bare Si(100) p(2×2) surface with tilted dimers, surface Si atom (bonded to 3 Si, and to S of the adsorbate; 0.4 Å below the adsorbate-free surface's top heavy atom) beside intact adsorbed COS, coverage 0.85 × 10¹⁴ cm⁻²
functional: PBEsol ΔSCF on r2SCAN+rVV10 geometries
remark: its lab check passed, but had no case like this; partly dissociated, with a bond stretched by over 18%
binding energy E$_b$ of the silicon 2p3/2 level with respect to the vacuum level of the surface without adsorbates (calibrated to one measured line): 104.54 eV
Si 2p3/2 chemical shift referenced to the substrate's own Si 2p3/2 line: 0.20 eV

dried amorphous SiO$_2$ surface with strained, exposed Si and a free OH density of 1.4 nm⁻², surface Si atom (bonded to 3 O, and to C of the adsorbate; 1.4 Å below the adsorbate-free surface's top heavy atom) beside reacted GaEt3 (split into C4H10Ga (on O) and C2H5 (on Si)), coverage 0.69 × 10¹⁴ cm⁻²
functional: PBEsol ΔSCF on r2SCAN+rVV10 geometries
remark: its lab check passed, but had no case like this; one small patch, and a learned potential made the glass; the surface is metastable, as it has a lower form; other products may be lower
binding energy E$_b$ of the silicon 2p3/2 level with respect to the vacuum level of the surface without adsorbates (calibrated to one measured line): 108.00 eV
Si 2p3/2 chemical shift referenced to the substrate's own Si 2p3/2 line: -0.57 eV